Calculations on SnGeSi4N8 (Pm) (+1% uniaxial strain along [100], other dimensions held) with mBJ (remark: doubtful) yield a m_h* (harmonic average over directions) of 1.737 m0.

Experimentally, unstrained BiNbO4 (phase not stated) has a band gap of 2.6 eV. Calculations on BiNbO4 (Cmcm) (on the lattice of BiVO4) with DFT-HSE06 yield a calculated energy band gap of 3.27 eV.

Calculations on SnSi7 (I-42m) with GW (G0W0@PBE) yield a calculated energy band gap of 0.93 eV.

Calculations on VRh8 (I4/mmm) (at 9 GPa) with r2SCAN+SOC yield a cell volume per atom of 13.2 Å3/atom.

With DFT-PBEsol, we obtain for UCu2P2 (P-3m1) (+2.25% biaxial strain in the (10-10) plane, other dimensions held) a spin polarisation near the Fermi level of 99.55 % and a ⟨σ_∥⟩ (tension positive) of 6.511 GPa.

With DFT-PBEsol, we obtain for Ta2Nb3Au (Cmmm) a calculated energy band gap of 0.00 eV.

With DFT-r2SCAN, we obtain for TaRuFeTl (F-43m) an elastic modulus C44 of 107.7 GPa, a Poisson's ratio (Hill) of 0.311, a longitudinal wave velocity of the polycrystalline aggregate of 4.904 km/s, a transverse acoustic velocity v_T in polycrystalline form of 2.566 km/s and a Debye characteristic temperature from elastic data of 343.3 K.

With DFT-HSE06, we obtain for MgCd2Hg2Te5 (Imm2) (+1.5% biaxial strain in the (001) plane) a longest Mg–X distance (X = first-shell neighbor) of 2.810 Å and a strain along the (001) plane normal of -2.005 %.

Calculations on Ag3AsO3 (R3c) (+1.5% biaxial strain in the (0001) plane, other dimensions held) with DFT-PBEsol yield a m_e* of 1.23 m0.

With DFT-r2SCAN, we obtain for Mg2Cd5STe6 (Cm) (+2% uniaxial strain along [010]) a cell volume per atom of 33.3 Å3/atom.

Calculations on La2Y2Ge2O (I4/mmm) with DFT-r2SCAN yield a K_0 of 79 GPa.

With N12-SX, we obtain for Na2YLaTe4 (P2/m) (remark: doubtful) a m_e* of 0.42 m0.